Gd₂W₂O₇ (space group I4₁/a) / r2SCAN+U / magnetic moment on the gadolinium atom 6.85 Bohr magnetons / magnetic moment on the tungsten atom 0.97 Bohr magnetons
MgMnAu2 (space group Fm-3m) / DFT-r2SCAN / magnetic moment on the manganese atom 4.23 Bohr magnetons / magnetic moment on the gold atom 0.04 Bohr magnetons
Gd₃Os₄Ge₁₃ (space group Pm-3n) / DFT-r2SCAN / magnetic moment on the osmium atom 0.00 Bohr magnetons
EuOsIrSi₂ (space group I-4m2) / DFT-r2SCAN / magnetic moment on the europium atom 6.67 Bohr magnetons / magnetic moment on the osmium atom -0.04 Bohr magnetons